{"compound": "BiSb2GaSe6", "system": "Zn substitutional on Ga in a sheet, substitution level 1/4", "method": "r2SCAN meta-GGA", "remark": "doubtful", "WF [eV]": 5.63}
{"compound": "C14 Laves phase Na2Ba", "space_group": "P63/mmc", "system": "neutral Na vacancy (site 1 of 2), 36-atom cell, Ba-rich", "method": "SG4", "remark": "doubtful: it includes the strain energy of another functional's geometry", "defect formation enthalpy ΔH_f [eV]": 0.62}
{"compound": "YFeF6", "space_group": "Fm-3m, #225", "system": "(001)-oriented surface, 8.2 Å thin film", "method": "HISS", "remark": "doubtful: it includes the strain energy of another functional's geometry", "surface energy per unit area [J/m^2]": 0.61}
{"compound": "CaYIr", "space_group": "F-43m, #216", "method": "DFT (PBEsol)", "longitudinal acoustic velocity (polycrystalline average) [km/s]": 3.746, "polycrystalline shear wave velocity [km/s]": 1.724, "elastic-constant Debye temperature T_D [K]": 196.9}